DFT results

crystal; system; functional; remark; integrated molar absorption coefficient summed over their IR stretching bands (after the step, field normal to the surface) [km/mol]
Ge(100)-(2×1), with one OH and one H on each dimer, and every OH on the same side of the row; those unreacted Ge-H bonds that were held in place (4 per cell) around the step O-H* + Hf(NEtMe)4 → O-Hf(NEtMe)3* + HNEtMe, 1.3 nm² cell; finite-field PBEsol; "not checked against measurements; the product may have lower forms; each bond is taken as a local mode"; 55
hydroxyl-terminated α-Al2O3(0001) (15.3 μ-OH/nm²); those unreacted O-H bonds that were held in place (12 per cell) around the step O-H* + O-MoF5* → (O)2MoF4* + HF (earlier: MoF6 binds at O-H and loses F as HF), supercell cross-section 1.4 nm²; finite-field PBEsol; "not checked against measurements; the product may have lower forms; each bond is taken as a local mode"; 89